1. amorphous InGaZnO_x (In/Ga/Zn molar ratio 1/4/1), Ga atom (bonded to 4 O; 3.63 Å from the defect) at an O vacancy (charge 0; the missing O was bonded to 1 In and 2 Ga; nearest metals Ga at 1.3 Å, Ga at 1.6 Å, In at 2.2 Å, In at 3.4 Å and Ga at 3.4 Å): LAK on r²SCAN geometries (remark: such values missed their lab check; a learned potential made the glass) quadrupole coupling C_Q of ⁷¹Ga 13.4 MHz
2. amorphous InGaZnO4 of low density (5.24 g/cm³), Ga atom (bonded to 5 O; to 4 O without the defect; 3.39 Å from the defect) at an O vacancy holding two H (charge +2; as one H on metal and a hydroxyl; the missing O was bonded to 2 In and 2 Zn; nearest metals In at 2.0 Å, In at 2.2 Å, Zn at 2.2 Å, Zn at 2.3 Å and Ga at 3.4 Å): LAK on r²SCAN geometries (remark: such values missed their lab check; a learned potential made the glass) quadrupole coupling C_Q of ⁷¹Ga 22.9 MHz
3. amorphous InGaZnO_x (In/Ga/Zn molar ratio 3/1/2), Ga atom (bonded to 4 O; 3.40 Å from the defect) at an O vacancy (charge 0; the missing O was bonded to 4 In; nearest metals In at 1.7 Å, In at 2.1 Å, In at 2.2 Å, In at 2.4 Å and Ga at 3.4 Å): r2SCAN (remark: such values missed their lab check; a learned potential made the glass; includes a lasting rearrangement of the glass; the sign means little, as η is near 1) quadrupole coupling C_Q of ⁷¹Ga 15.7 MHz, field-gradient asymmetry η 0.91
4. am-Ga2O3, Ga atom (bonded to 4 O; 2.58 Å from the defect) at interstitial H (charge -1; as a hydroxyl; nearest metals Ga at 2.3 Å, Ga at 2.5 Å, Ga at 2.6 Å, Ga at 2.9 Å and Ga at 3.2 Å): r2SCAN (remark: such values missed their lab check; a learned potential made the glass; metals trap two of the electrons, and in HSE06 such forms are almost never as stable as charge +1; includes a lasting rearrangement of the glass) quadrupole coupling C_Q of ⁷¹Ga 24.8 MHz, field-gradient asymmetry η 0.70
5. amorphous In-Ga-O with In:Ga = 1:1, Ga atom (bonded to 5 O; 3.48 Å from the defect) at an O vacancy holding two H (charge 0; as two H on metals; the missing O was bonded to 1 In and 2 Ga; nearest metals Ga at 1.9 Å, Ga at 2.0 Å, In at 2.2 Å, In at 3.2 Å and Ga at 3.2 Å): LAK on r²SCAN geometries (remark: such values missed their lab check; a learned potential made the glass) quadrupole coupling C_Q of ⁷¹Ga -25.2 MHz
6. amorphous In-Ga-Zn oxide (In:Ga:Zn = 1:2:1), Ga atom (bonded to 5 O at 1.86 to 2.09 Å), defect-free, quenched sample 1: LAK on r²SCAN geometries (remark: such values missed their lab check; a learned potential made the glass) quadrupole coupling C_Q of ⁷¹Ga 23.5 MHz
7. amorphous InGaZnO_x (In/Ga/Zn molar ratio 4/1/1), Ga atom (bonded to 5 O at 1.87 to 2.06 Å), quenched structure 1, no defects: r²SCAN with semicore states (remark: such values missed their lab check; a learned potential made the glass) quadrupole coupling C_Q of ⁷¹Ga 13.3 MHz
8. amorphous InGaZnO_x (In/Ga/Zn molar ratio 1/3/2), Ga atom (bonded to 4 O; 3.33 Å from the defect) at interstitial H (charge +1; as a hydroxyl; nearest metals Ga at 2.3 Å, Zn at 2.4 Å, Zn at 2.7 Å, Zn at 2.7 Å and Ga at 3.2 Å): r2SCAN (remark: such values missed their lab check; a learned potential made the glass; the sign means little, as η is near 1) quadrupole coupling C_Q of ⁷¹Ga -16.4 MHz, field-gradient asymmetry η 0.93
9. amorphous InGaZnO_x (In/Ga/Zn molar ratio 2/1/1), Ga atom (bonded to 4 O at 1.81 to 1.88 Å), quenched structure 1, no defects: r2SCAN (remark: such values missed their lab check; a learned potential made the glass) quadrupole coupling C_Q of ⁷¹Ga 11.4 MHz, field-gradient asymmetry η 0.78
10. amorphous InGaZnO_x (In/Ga/Zn molar ratio 2/2/1), Ga atom (bonded to 4 O at 1.80 to 1.89 Å), quenched structure 7, no defects: r²SCAN with semicore states (remark: such values missed their lab check; a learned potential made the glass) quadrupole coupling C_Q of ⁷¹Ga -15.1 MHz